{"formula": "underdense amorphous InGaZnO4 of density 4.75 g/cm³", "case": "In atom (bonded to 4 O; 3.24 Å from the defect) at interstitial H (charge +1; as a hydroxyl; nearest metals Zn at 2.5 Å, In at 2.6 Å, Zn at 2.6 Å, In at 2.8 Å and In at 3.0 Å)", "xc": "LAK on r2SCAN geometries", "remark": "such values missed their lab check, which had only other elements; a learned potential made the glass", "¹¹⁵In quadrupolar coupling constant C_Q [MHz]": 327}